Simulation summary

[r2SCAN with HSE06 band edges] AsGa, interstitial hydrogen (H(i)) (remark: spin-orbit coupling matters here, and is left out): (+1/-1) thermodynamic transition level above the valence band edge = 0.86 eV, (+1/-1) thermodynamic transition level below the conduction band edge = 0.50 eV
[HSE] alpha-N4Si3 (#159), interstitial boron (B(i)) (remark: a lower state may be missing; the host's gap may be too narrow; this method missed its lab check): (+3/+2) thermodynamic transition level above the valence band edge = 1.61 eV, (+3/+2) thermodynamic transition level below the conduction band edge = 4.52 eV, (-1/-3) thermodynamic transition level above the valence band edge = 4.05 eV, (-1/-3) thermodynamic transition level below the conduction band edge = 2.09 eV
[HISS] sinoite (N2OSi2), oxygen vacancy (V(O)), net magnetization 1 μB (q = -1), 0 μB (q = -2) (remark: this method missed its lab check): (-1/-2) thermodynamic transition level above the valence band edge = 6.99 eV, (-1/-2) thermodynamic transition level below the conduction band edge = 0.44 eV
[DD-RSH-CAM] tungstenite (S2W) (#194), interstitial gold (Au(i)) (remark: a lower state may be missing; spin-orbit coupling matters here, and is left out; less sure for a partly filled d or f shell; a charge may not be stable; this method missed its lab check): (+1/0) thermodynamic transition level above the valence band edge = 1.23 eV, (+1/0) thermodynamic transition level below the conduction band edge = 0.39 eV, (0/-1) thermodynamic transition level above the valence band edge = 1.35 eV, (0/-1) thermodynamic transition level below the conduction band edge = 0.27 eV
[HSE] MgAl2O4 spinel (Fd-3m), C on O's site (remark: the host's gap may be too narrow): (-1/-2) thermodynamic transition level above the valence band edge = 5.20 eV, (-1/-2) thermodynamic transition level below the conduction band edge = 1.98 eV
[r2SCAN+rVV10 + spin-orbit coupling] freestanding hexagonal BN monolayer with one B atom replaced by C and one H atom adsorbed next to it (remark: such values missed their lab check): (0/-1) thermodynamic transition level above the valence band edge = 5.76 eV, vacuum-referenced (0/-1) charge transition level = -0.28 eV
[HSE] Ti_Mo–V_Se complex in free-standing monolayer 2H-MoSe2 (remark: such values missed their lab check): (+1/0) thermodynamic transition level above the valence band edge = -0.01 eV, (+1/0) thermodynamic transition level below the conduction band edge = 1.99 eV, vacuum-referenced (+1/0) charge transition level = -5.73 eV, (0/-1) thermodynamic transition level above the valence band edge = 0.80 eV, (0/-1) thermodynamic transition level below the conduction band edge = 1.17 eV, vacuum-referenced (0/-1) charge transition level = -4.92 eV
[HSE06 on r2SCAN geometries] interstitial Ga in a-SiCN:H with 39 at.% H, mean of per-cell minimum-energy sites (remark: not checked against measurements; the glass is a bond-switching model): (+3/+1) thermodynamic transition level above the valence band edge = 0.13 eV, (+1/0) thermodynamic transition level above the valence band edge = 2.71 eV
[r2SCAN+rVV10 + spin-orbit coupling] an adatom of Mo on the Se face on free-standing monolayer MoSSe (Janus 2H) (remark: the same atoms are lower as another defect; such values missed their lab check): (+1/0) thermodynamic transition level above the valence band edge = 0.66 eV, (+1/0) thermodynamic transition level below the conduction band edge = 0.94 eV, vacuum-referenced (+1/0) charge transition level = -5.16 eV, (0/-1) thermodynamic transition level above the valence band edge = 1.98 eV, (0/-1) thermodynamic transition level below the conduction band edge = -0.38 eV, vacuum-referenced (0/-1) charge transition level = -3.84 eV
[r²SCAN] Si, interstitial tantalum (Ta(i)), net magnetization 1 μB (q = 0), 0 μB (q = -1) (remark: this method missed its lab check): (0/-1) thermodynamic transition level above the valence band edge = 0.67 eV, (0/-1) thermodynamic transition level below the conduction band edge = 0.11 eV [measured: Si (Fd-3m): defect level below the conduction band 0.22 eV (for Ta, acceptor, probably interstitial)]
[HSE] HfZrO4 (Pc), W on Hf's site next to interstitial O, an ordered alloy, in its lowest form at each charge (remark: not checked against measurements): (+2/0) thermodynamic transition level above the valence band edge = 1.89 eV, pressure derivative of the (+2/0) level position above the valence-band maximum = 8 meV/GPa, pressure coefficient of E_C − ε(+2/0) = 3 meV/GPa
[HISS] AlN, substitutional nickel impurity at the aluminum site (Ni(Al)), net magnetization 2 μB (q = -1), 1 μB (q = -2) (remark: this method missed its lab check): (-1/-2) thermodynamic transition level above the valence band edge = 5.25 eV, (-1/-2) thermodynamic transition level below the conduction band edge = 1.37 eV
[G0W0 from r2SCAN + r2SCAN relaxation energies] cubic AsB, interstitial phosphorus (P(i)) (remark: a lower state may be missing; not converged with the cell's size; a charge may not be stable; not checked against measurements): (0/-1) thermodynamic transition level above the valence band edge = 0.96 eV
[DD-RSH-CAM] AlAs, substitutional strontium impurity at the aluminum site (Sr(Al)) (remark: this method missed its lab check): (0/-1) thermodynamic transition level above the valence band edge = 0.94 eV, (0/-1) thermodynamic transition level below the conduction band edge = 1.29 eV
[DD-r2SCAN] monoclinic HfO2, interstitial tantalum (Ta(i)), net magnetization 1 μB (q = 0), 0 μB (q = -1): (0/-1) thermodynamic transition level above the valence band edge = 5.60 eV, (0/-1) thermodynamic transition level below the conduction band edge = 0.98 eV
[r2SCAN with HSE06 band edges] 3C-CSi, substitutional magnesium impurity at the carbon site (Mg(C)) (remark: an unsure finite-size correction): (+4/+3) thermodynamic transition level above the valence band edge = 0.75 eV, (+4/+3) thermodynamic transition level below the conduction band edge = 1.47 eV